Formula  Symmetry  Method  Work function [eV]
Bi2 O1 Sr3 (130) surface  Cmcm, no. 63  DFT-r2SCAN  3.73